## low-density a-InGaZnO₄ (ρ = 5.53 g/cm³), O atom (bonded to 1 In, 1 Ga and 1 Zn at 1.79 to 2.14 Å), defect-free, quenched sample 8
r2SCAN meta-GGA results
remark: such values missed their lab check; a learned potential made the glass
quadrupole coupling C_Q of ¹⁷O: 5.40 MHz
field-gradient asymmetry η: 0.49